monoclinic HfO2 in P21/c, Au on Hf's site, charge 0, spin 1/2, about C1 symmetry | r2SCAN on HSE06 geometries (remark: this charge is never the stable one) | net spin on all the Au atoms: 0.01 electrons | net spin on all the Hf atoms: -0.03 electrons | net spin on all the O atoms: 1.01 electrons
alpha-quartz silicon dioxide in P3221, interstitial gold atom (Au_i), +2 charge state, S = 1/2, symmetry close to C2 | DD-PBE0 on HSE06 geometries | net spin on all the Au atoms: 0.67 electrons | net spin on all the O atoms: 0.34 electrons | net spin on all the Si atoms: -0.01 electrons
elemental silicon-I, hydrogen–gold complex (H_i–Au_Si), +1 charge state, S = 1/2, symmetry close to C1 | DD-PBE0 on HSE06 geometries | net spin on all the Au atoms: 0.14 electrons | net spin on all the H atoms: 0.03 electrons | net spin on all the Si atoms: 0.84 electrons
wurtzite zinc(II) oxide, gold replacing zinc (AuZn), spin-1/2 center with charge 0, near-Cs symmetry | DD-PBE0 on HSE06 geometries | net spin on all the Au atoms: 0.47 electrons | net spin on all the O atoms: 0.49 electrons | net spin on all the Zn atoms: 0.04 electrons